{"formula": "ZnMn₂O₄", "sg": "I4₁/a, tetragonal", "xc": "HSEsol", "remark": "not the ground state", "magnetic moment [μB/atom]": 1.14}
{"formula": "ferroselite (iron diselenide)", "case": "(010) in-plane biaxial strain of +1%", "xc": "WC", "theoretical band gap [eV]": 0.26, "lab value": "unstrained FeSe2 (Pnnm): band gap = 0.9 eV"}
{"formula": "YTiO₃", "sg": "P3m1, trigonal", "case": "at 10 GPa", "xc": "DFT (PBE)", "magnetic moment [μB/atom]": 0.20, "lab value": "YTiO3 (phase not stated) at ambient pressure: saturation moment per atom = 0.168 μB (4.2 K, b and c are easy axes, magnetization)"}
{"formula": "RuAl4", "sg": "C2/m", "case": "at 10 GPa", "xc": "DFT-LDA", "volume [Å³/atom]": 13.6}
{"formula": "Zr₂PbBaO₆", "sg": "Amm2, orthorhombic", "case": "(001) in-plane biaxial strain of +2.4%", "xc": "DFT (PBEsol)", "longest distance from O to its first shell of neighbours [Å]": 2.209, "strain normal to the (001) plane [%]": -1.648}
{"formula": "Ga₅InN₆", "sg": "Cm, monoclinic", "xc": "SevenNet-0 (machine-learned potential)", "volume [Å³/atom]": 12.4}
{"formula": "Sn₄Cu₉Ag₃", "sg": "Pm, monoclinic", "case": "uniaxially strained by +3% along [001]", "xc": "DFT (PBE)", "remark": "doubtful", "density of states within about 0.4 eV of the Fermi level [states/eV per atom]": 0.270, "energy relative to the unstrained cell [meV/atom]": 2.659}
{"formula": "Au₄LaRbO₈", "sg": "I4̄, tetragonal", "xc": "MACE-MPA-0 (machine-learned potential)", "volume [Å³/atom]": 15.1}
{"formula": "PbZnS2", "sg": "R3m", "xc": "DFT (PBE)", "formation energy [eV/atom]": -0.53}
{"formula": "BiTiBaLiO₆", "sg": "F4̄3m, cubic", "case": "at 12 GPa", "xc": "PBE0", "theoretical band gap [eV]": 3.41}
{"formula": "Ga4TeSe2S", "case": "sheet", "xc": "WC", "electron effective mass [m_e]": 0.19}
{"formula": "RbBr (rubidium bromide)", "sg": "Pm3̄m, cubic", "case": "[001]–[110] shear strain: +6.75%", "xc": "DFT (PBEsol)", "lowest optical phonon at the zone centre (negative if imaginary) [cm⁻¹]": 58.92, "mean electronic relative permittivity": 2.997, "long-wavelength refractive index (mean over directions)": 1.731, "lab value": "unstrained RbBr (Fm-3m): electronic permittivity = 2.34 (298 K), refractive index = 1.553 (single crystal, at 589 nm, 298 K)"}